According to DFT (PBEsol), the (100) surface of ZnInNO in Pca21 (5.9 Å film) has a surface energy γ of 1.04 J/m^2. At the BEEF-vdW level, the Fe-Co-Ni compound FeCo4Ni7 in P-1, triclinic shows a net spin moment of 1.15 μB per atom. At the r2SCAN+SOC level, the (100) surface plane of Y-Sc-Rh compound Y2ScRh3 in Cmmm, orthorhombic (9.4 Å film) shows a work function φ of 3.72 eV. At the r2SCAN meta-GGA level, a CrAsSe(001) slab in P213, cubic (6.0 Å film) shows a maximum local spin moment of 3.236 μB. According to MS0, the (10-10) surface plane of yttrium ruthenium indium germanide (Y3RuIn3Ge2) in P-62m, hexagonal (12.5 Å film) (remark: doubtful: it includes the strain energy of another functional's geometry) has a surface energy γ of 1.16 J/m^2. At the r2SCAN+SOC level, neutral Sr on the Mg site in strontium magnesium nitride (Sr6Mg2N) in Fm-3m, cubic (36-atom cell, from the pure elements) shows a formation enthalpy of 0.78 eV. At the DFT (PBEsol) level, a neutral missing P atom (site 6 of 6) in Ga7P6As in Cm, monoclinic (28-atom cell, from the pure elements) (remark: doubtful: it relaxed to a cell whose proportions differ from the given one's by over 8%) shows a formation enthalpy of 3.23 eV. According to r2SCAN meta-GGA, the (110) surface plane of Fe-Co-Ga compound FeCo4Ga5 in P4/mmm, tetragonal (8.0 Å film) has a net spin moment of 0.44 μB per atom.